Calculated properties

We ran SCAN on CrTi₂SiC₄ in No. 156 and found that its maximum local spin moment is 2.117 μ_B.
We ran DD-r²SCANH on Ca3HfTiMnO9 in P3m1 and found that its maximum local spin moment is 2.856 μ_B.
When La₂GaNiO₆ in No. 148 is calculated with hybrid DFT (HSE06), the maximum local spin moment is 1.194 μ_B.
We ran DFT (r2SCAN) on Sr₃NiSb₂O₉ in No. 164 and found that its maximum local spin moment is 1.687 μ_B.